DFT results

* Pd7SiAl8 in Fd-3m, two solute atoms far from each other: r2SCAN shortest Si–Si distance 5.299 Å
* W4SiSe7 in Cm, two solute atoms far from each other: r2SCAN+rVV10 shortest Si–Si distance 4.651 Å
* InSc6YSiN7 in P1, near configuration: r2SCAN shortest Si–Si distance 2.376 Å
* ordered Si0.5Ge8.5C in Cm, near configuration: r2SCAN shortest Si–Si distance 2.349 Å